DFT results

Ba2ZrSnO6 (space group Fm-3m)
functional: DFT-LDA
cell length a: 8.255 Å
volumetric mass density: 6.855 g/cm³
mean nearest-neighbor separation: 2.231 Å
Ba–neighbour distance averaged over the 12 closest atoms: 2.919 Å

InGaO3 (space group R32), hydrogen incorporated on the oxygen sublattice (HO) (2-fold site), doped with 16.7% hydrogen
functional: DFT (PBE)
cell length a: 5.397 Å
unit-cell edge length c: 14.35 Å
mean dopant–neighbour distance over the 2 closest atoms: 1.885 Å
lattice volume change on a per-atom basis: 5.915 %

Ga5AlAs6 (space group P3m1), indium incorporated on the gallium sublattice (InGa) (site 3 of 5), 1 of 15 replaced
functional: DFT (PBEsol)
cell length a: 4.024 Å
unit-cell edge length c: 19.90 Å
mean dopant–neighbour distance over the 4 closest atoms: 2.599 Å
lattice volume change on a per-atom basis: 1.122 %

BiSb3Se6 (space group R3m), Br substituting for Se (site 2 of 6), 16.7% Br
functional: PBE+D3(BJ)
cell length a: 4.154 Å
unit-cell edge length c: 55.96 Å
mean dopant–neighbour distance over the 3 closest atoms: 2.975 Å
lattice volume change on a per-atom basis: 4.571 %

Sc3V3Tl2C2 (space group P-4m2)
functional: DFT (PBE)
cell length a: 4.339 Å
unit-cell edge length c: 8.572 Å

HfZr2TiN4 (space group Cmmm), C substituting for N (next to 2 Hf, 2 Ti and 2 Zr), 6.25% C
functional: DFT (PBE)
cell length a: 6.381 Å
cell length b: 9.044 Å
unit-cell edge length c: 3.203 Å
mean dopant–neighbour distance over the 6 closest atoms: 2.234 Å
lattice volume change on a per-atom basis: 0.415 %

TiNiSi2 (space group Pmmm), hafnium incorporated on the titanium sublattice (HfTi), 1 of 8 replaced
functional: DFT (PBEsol)
cell length a: 3.527 Å
cell length b: 3.773 Å
unit-cell edge length c: 3.795 Å
mean dopant–neighbour distance over the 12 closest atoms: 2.689 Å
lattice volume change on a per-atom basis: 1.580 %

MoSSe (space group P-6m2), chlorine incorporated on the selenium sublattice (ClSe), 1 of 8 replaced
functional: r2SCAN+D3(BJ)
cell length a: 3.219 Å
unit-cell edge length c: 12.63 Å
mean dopant–neighbour distance over the 3 closest atoms: 2.485 Å
lattice volume change on a per-atom basis: -1.262 %

Zr3Ag (space group P4/mmm), Pd substituting for Ag, under -1% of biaxial strain in the (001) plane, 1 in 8
functional: DFT (PBEsol)
cell length a: 4.301 Å
unit-cell edge length c: 4.391 Å
mean dopant–neighbour distance over the 12 closest atoms: 3.045 Å
lattice volume change on a per-atom basis: -0.230 %

Ti4ZnSnN2 (space group P-6m2)
functional: DFT-LDA
cell length a: 3.021 Å
unit-cell edge length c: 13.22 Å

ordered LiGa0.5Al0.5O2 (space group C2/m)
functional: DFT (PBEsol)
cell length a: 9.682 Å
cell length b: 2.858 Å
unit-cell edge length c: 4.964 Å
volumetric mass density: 4.283 g/cm³
mean nearest-neighbor separation: 1.976 Å
β (conventional cell): 99.75 deg

CaIn2Si2 (space group P4mm), Mg substituting for In, 8.33% Mg
functional: r2SCAN meta-GGA
cell length a: 4.354 Å
unit-cell edge length c: 7.279 Å
mean dopant–neighbour distance over the 10 closest atoms: 3.024 Å
lattice volume change on a per-atom basis: -0.965 %

BiSbSeTe2 (space group R3m)
functional: PBE+D3(BJ)
cell length a: 4.244 Å
unit-cell edge length c: 29.51 Å

CdHfO3 (space group R3c)
functional: DFT (PBEsol)
cell length a: 5.522 Å
unit-cell edge length c: 14.33 Å
volumetric mass density: 8.925 g/cm³
mean nearest-neighbor separation: 2.082 Å
Hf–neighbour distance averaged over the 6 closest atoms: 2.082 Å

ordered W0.25Mo0.75S1.5Se0.5 (space group P3m1), phosphorus incorporated on the sulfur sublattice (PS) (site 4 of 6), 1 of 18 replaced
functional: PBE+D3(BJ)
cell length a: 3.187 Å
unit-cell edge length c: 24.27 Å
mean dopant–neighbour distance over the 3 closest atoms: 2.414 Å
lattice volume change on a per-atom basis: -0.505 %

Hf2Ti3CN4 (space group R3m), B substituting for N (site 3 of 4), 25% B
functional: DFT (PBE)
cell length a: 3.128 Å
unit-cell edge length c: 39.05 Å
mean dopant–neighbour distance over the 6 closest atoms: 2.363 Å
lattice volume change on a per-atom basis: 3.877 %